Calculated properties

Task: estimate the r²SCAN+U result for trigonal BaNiInO4 in P3 (remark: the magnetic order is undecided).
Answer: magnetic moment per atom 0.1 μB/atom

Task: estimate the r²SCAN result for BaZrWN4 in I-4.
Answer: formation energy from the elements -1.2 eV per atom

Q: What does r²SCAN+rVV10 give for monoclinic Ti2CrCoAs2(100) in P21/m?
A: The surface energy γ is 2.2 J/m².

Task: estimate the r²SCAN+rVV10 result for monoclinic CuMgAlTe3 in Cc.
Answer: formation energy from the elements -0.6 eV per atom